Simulation summary

Formula  Symmetry  Case  Method  Result
Mg$_{2}$LaAs$_{2}$  P$\bar{3}$m1  +3% biaxial strain parallel to (0001)  PET-MAD-S 1.6 (machine-learned potential)  strain energy 14.01 meV per atom; average in-plane stress (tensile positive) 2.999 GPa
Cd$_{6}$ZnS$_{2}$Se$_{5}$  R3m  -2.4% biaxial strain parallel to (0001)  Stillinger-Weber (force field)  strain energy 12.22 meV per atom; average in-plane stress (tensile positive) -3.210 GPa
Sn$_{2}$Ge$_{5}$Te$_{7}$  R$\bar{3}$m  +2% strain along the [0001] axis, no transverse cell relaxation  PET-OMAD-S (machine-learned potential)  strain energy 2.431 meV per atom; uniaxial stress σ (positive in tension) 1.417 GPa
Ca$_{2}$Au$_{2}$Cu$_{3}$  C2/m  under uniaxial strain of +1.2% in the [001] direction  SevenNet-0 (machine-learned potential)  strain energy 0.480 meV per atom; uniaxial stress σ (positive in tension) 0.659 GPa